Simulation summary

r2SCAN+rVV10 predicts that RhSbP (P2₁/c) has a total magnetic moment per atom of 0.00 μB per atom.